{"compound": "a free-standing (111) film of 5 cation layers cut from cubic P-43m HfO2", "system": "at +1.5% biaxial strain, bare, held to its symmetry", "method": "r2SCAN+rVV10", "remark": "not checked against measurements; keeps its phase only while its symmetry is held", "mean bond length of O bound to 3 cations (at the polarization's negative face) [Å]": 2.23, "mean Bader charge of O bound to 3 cations (at the polarization's negative face) [e]": -1.35, "mean bond length of O bound to 4 cations (at the polarization's negative face) [Å]": 2.19, "mean Bader charge of O bound to 4 cations (at the polarization's negative face) [e]": -1.34}
{"compound": "gas-phase dissociative electron attachment e⁻ + AlMe(NiPr2) → AlMe + NiPr2⁻", "method": "ωB97M-V//ωB97X-D3(BJ)", "remark": "not checked against measurements", "thermochemical threshold energy at 0 K [eV]": 1.41}
{"compound": "borophosphosilicate glass (Si28B6P4O75, B:P:Si = 3:2:14)", "system": "reaction B-O + H2 → B-H + H-O of one molecule with one B-O bond, at one B–O–Si linkage of 149° chosen for a low-energy product, scissile bond 1.36 Å, 3 O around the attacked B, 1 B and 1 Si around the leaving O", "method": "r2SCAN on r2SCAN+rVV10 geometries", "remark": "barely checked against measurements; the glass is a bond-switching model; probably about 0.2 eV too low, to judge by coupled cluster on molecules", "transition-state energy (relative to the free gas and the empty glass) [eV]": 2.16, "activation barrier (from the molecule's lowest state beside the bond) [eV]": 2.17}
{"compound": "gaseous TaF5, the monomer of Ta4F20", "system": "from the crystal with space group C2/m, 1 formula unit per primitive cell", "method": "rev-vdW-DF2", "dipole moment [D]": 0.00, "lowest harmonic wavenumber [cm-1]": 102}